Formula, Case, Functional, Remark, Result
"CO adsorbed on hydroxylated bixbyite In2O3(111), with 3.4 bridging OH per nm²", "coverage 0.56 per nm², intact", r2SCAN+rVV10, "at best metastable, as a reacted form is lower in r2SCAN+rVV10; a bond of the surface opens", shortest O_ads–In_surf bond distance 2.38 Å; shortest C_ads–In_surf bond distance 2.21 Å; shortest C_ads–O_surf bond distance 1.31 Å; maximum change in C–O bond length upon adsorption 0.113 Å
MeOH adsorbed on bare InP(110), "coverage 0.68 per nm², intact", r2SCAN+rVV10, -, shortest O_ads–In_surf bond distance 2.31 Å; maximum change in C–O bond length upon adsorption 0.020 Å; maximum change in O–H bond length upon adsorption 0.017 Å; maximum change in C–H bond length upon adsorption -0.007 Å